First-principles data

When an O atom (bonded to 1 In, 1 Ga and 2 Zn; 3.61 Å from the defect) at interstitial H (charge +1; as a hydroxyl; nearest metals Ga at 2.4 Å, In at 2.6 Å, Ga at 2.8 Å, Ga at 2.9 Å and Zn at 3.0 Å) in InGaZnO4 (amorphous) is calculated with LAK on r2SCAN geometries (remark: such values missed their lab check; a learned potential made the glass; includes a lasting rearrangement of the glass), the C_Q(¹⁷O) is 2.10 MHz.